| Crystal | Space group | System | Functional | Result |
|---|---|---|---|---|
| CaCu2Si2 | I4/mmm | (001) surface, slab: large | the study of adsorption in BEEF-vdW (on RPBE's structures) | Bayesian error estimate for the COOH adsorption energy (BEEF-vdW) 0.24 eV; Bayesian error estimate for the HCOO adsorption energy (BEEF-vdW) 0.35 eV; σ_BEEF-vdW(ΔE_ads(COOH) − ΔE_ads(HCOO)) 0.19 eV |
| Au (gold) | Im-3m | (211) face | the study of adsorption in BEEF-vdW (on RPBE's structures) | Bayesian error estimate for the COOH adsorption energy (BEEF-vdW) 0.20 eV; σ_BEEF-vdW(ΔE_ads(COOH) − ΔE_ads(HCOO)) 0.14 eV; Bayesian error estimate for the HCOO adsorption energy (BEEF-vdW) 0.22 eV |